DFT results

AgRhPt2Al4 (P4mm); r2SCAN+SOC; formation energy: -0.77 eV per atom
In$_{2}$BP$_{3}$ (I$\bar{4}$m2), biaxial ε$_{∥}$ = -1.2%, (001) plane; AM05; V/N: 19.9 Å^3/atom